Computed values

Crystal & Space group & Case & Method & Electronic relative permittivity εel provided to AMSET \\
\hline
Mg3HgSe4 & #215 & - & perturbation theory (r2SCAN) & 5.3 \\
SrCa(O2)2 & #5 & - & perturbation theory (r2SCAN) & 3.1 \\
CaCdSeS & P3m1 & - & perturbation theory (r2SCAN) & 5.2 \\
ZrGeO3 & #148 & - & perturbation theory (r2SCAN) & 4.6 \\
Sr2ZnGe2O7 & #113 & - & perturbation theory (r2SCAN) & 3.1 \\
Ga2SbP & #122 & - & perturbation theory (r2SCAN) & 12.3 \\
lead-tin yellow type I (Pb2SnO4) & #135 & - & perturbation theory (r2SCAN) & 4.8 \\
Zn3Te2Se & #9 & - & perturbation theory (r2SCAN) & 7.4 \\
Ge4SeS3 & #2 & - & perturbation theory (r2SCAN) & 11.2 \\
CuBe2GaTe4 & #82 & temperature: 300, bands: hse06, carriers: holes, doping: 19 & perturbation theory (r2SCAN) & 8.6 \\
BeAs2 & #98 & - & perturbation theory (r2SCAN) & 14.8 \\
In2Te2Se & #9 & - & perturbation theory (r2SCAN) & 8.1 \\
SbSe2 & Cmc21 & - & perturbation theory (r2SCAN) & 16.7 \\
BiSc3S6 & #11 & - & perturbation theory (r2SCAN) & 9.2 \\
Ge2TeS2 & #9 & temperature: 600, bands: hse06, carriers: holes, doping: 19 & perturbation theory (r2SCAN) & 6.4 \\
CaHgO2 & #166 & temperature: 300, bands: hse06, carriers: electrons, doping: 19 & perturbation theory (r2SCAN) & 4.0 \\
NbBr2Cl2 & Immm & - & perturbation theory (r2SCAN) & 4.7 \\
Ga2GeS & #122 & temperature: 900, bands: hse06, carriers: electrons, doping: 19 & perturbation theory (r2SCAN) & 11.1 \\
NaBeAs & #194 & - & perturbation theory (r2SCAN) & 7.1 \\
Al4SnSb2Se & #121 & - & perturbation theory (r2SCAN) & 10.7 \\
Ba2InO3Cl & #129 & temperature: 600, bands: hse06, carriers: holes, doping: 19 & perturbation theory (r2SCAN) & 3.8 \\
Ga2SbSe4 & #126 & - & perturbation theory (r2SCAN) & 8.4 \\
Zn2PI & #122 & - & perturbation theory (r2SCAN) & 6.5 \\
BaLu2O4 & #62 & - & perturbation theory (r2SCAN) & 4.1 \\